Computed values

With DFT-PBEsol, we obtain for TiO₂:Dy,H (rutile, 1 Dy_Ti + 1 H_i in 16 f.u.) (most stable arrangement identified, P1 cell fully relaxed at 0 GPa) (remark: not checked against measurements; the rutile cell can't hold a distortion that may lower it) a softest optical mode frequency at Γ (49 atoms per cell, LO-TO splitting not included) of 36 cm-1 and a maximum optical phonon frequency at Γ (49-atom cell, LO–TO splitting neglected) of 3215 cm-1. With DFT-PBEsol, we obtain for perovskite SrZrO₃ with 1 Zn substituting for Zr and 1 O vacancy per 8 formula units (most stable arrangement identified, P1 cell fully relaxed at 0 GPa) (remark: not checked against measurements) a softest optical mode frequency at Γ (39 atoms per cell, LO-TO splitting not included) of 59 cm-1 and a maximum optical phonon frequency at Γ (39-atom cell, LO–TO splitting neglected) of 790 cm-1. With DFT-PBEsol, we obtain for BaTiO₃ (perovskite, 8 f.u.) with N-for-O substitution (×2) and O vacancy (×1) (most stable arrangement identified, P1 cell fully relaxed at 0 GPa) (remark: not checked against measurements) a softest optical mode frequency at Γ (39 atoms per cell, LO-TO splitting not included) of 77 cm-1 and a maximum optical phonon frequency at Γ (39-atom cell, LO–TO splitting neglected) of 958 cm-1. With DFT-PBEsol, we obtain for rutile TiO₂ with 1 Ti replaced by Bi and 1 by Ta in a supercell of 16 formula units (most stable arrangement identified, P1 cell fully relaxed at 0 GPa) (remark: not checked against measurements; the rutile cell can't hold a distortion that may lower it) a softest optical mode frequency at Γ (48 atoms per cell, LO-TO splitting not included) of 36 cm-1 and a maximum optical phonon frequency at Γ (48-atom cell, LO–TO splitting neglected) of 804 cm-1. Calculations on RP-phase Sr₄Ti₃O₁₀ co-doped with 1 K at the Sr site and 1 Ta at the Ti site per 2 f.u. (most stable arrangement identified, C2 cell fully relaxed at 0 GPa) with DFT-PBEsol (remark: not checked against measurements) yield a softest optical mode frequency at Γ (34 atoms per cell, LO-TO splitting not included) of 54 cm-1 and a maximum optical phonon frequency at Γ (34-atom cell, LO–TO splitting neglected) of 844 cm-1.